First-principles data

| formula | symmetry | system | functional | remark | specific surface energy [J/m2] |
|---|---|---|---|---|---|
| Al4 Cu1 Ni1 Ru2 | I4mm | (100)-oriented surface, thickness t = 4.0 Å | hybrid DFT (HSE06) | doubtful: it includes the strain energy of another functional's geometry | 2.12 |
| LiGaSi2O6 clinopyroxene | C2/c | (001)-oriented surface, thickness t = 7.4 Å | hybrid DFT (HSE06) | - | 1.43 |